Calculated properties

| Crystal | Case | Theory | Remark | Result |
|---|---|---|---|---|
| a-SiO₂ with 4.1 OH/nm² | reaction O-H* + O-VCl3* → (O)2VCl2* + HCl (later ligand exchange; following O-H* + VCl4 → O-VCl3* + HCl; the grafted V is bonded to one O and one OH of the surface), 1.45 nm² simulation cell | r²SCAN+rVV10 | one patch of a glass that a learned potential made | TS distance between the H and Cl atoms that become bonded 1.45 Å; transition-state interatomic distance of the O–H bond broken in the reaction 1.34 Å; transition-state interatomic distance of the V–Cl bond broken in the reaction 2.57 Å; lower bound on ν‡ (imaginary mode, absolute value) 510 cm⁻¹ |
| Si(100)-(2×1), with one H on each dimer atom | reaction Si-H* + VCl4 → Si-VCl3* + HCl (ligand exchange on a hydrogen-ended surface), 1.18 nm² cell | r²SCAN+rVV10 | - | TS distance between the H and Cl atoms that become bonded 1.53 Å; TS distance between the V and Si atoms that become bonded 2.58 Å; transition-state interatomic distance of the Si–H bond broken in the reaction 1.87 Å; transition-state interatomic distance of the V–Cl bond broken in the reaction 2.53 Å; lower bound on ν‡ (imaginary mode, absolute value) 434 cm⁻¹ |
| InSb (110) surface, otherwise clean | reaction AsH3(g) + Cl* → AsH2* + HCl(g) (exchange with a surface group; the molecule's H atom bonds to the surface group's Cl atom, and the rest of the molecule stays on the surface) at a surface In atom, H bonded to a neighbouring Sb, A = 1.80 nm² per cell | r²SCAN+rVV10 | - | TS distance between the H and Cl atoms that become bonded 1.52 Å; transition-state interatomic distance of the As–H bond broken in the reaction 1.94 Å; transition-state interatomic distance of the In–Cl bond broken in the reaction 2.92 Å; lower bound on ν‡ (imaginary mode, absolute value) 580 cm⁻¹ |